Simulation summary

At the r2SCAN+rVV10 level, orthorhombic RbCe2CuTe4 (Cmcm, #63) shows a Rb 4p orbital occupancy per atom of 6.0, an occupied Rb 4p band center relative to the valence band maximum of -11.40 eV, a Ce 5d orbital occupancy per atom of 1.9, a Ce 4f orbital occupancy per atom of 1.3, an occupied Ce 4f band center relative to the valence band maximum of -0.14 eV and a Cu 3d orbital occupancy per atom of 9.8.
At the r2SCAN meta-GGA level, hexagonal V4SnC2Sb (P-6m2, #187) shows a CIELAB lightness L* of 76, an a* coordinate in CIELAB color space of 2, a CIELAB b* of 5 and a C*ab of 5.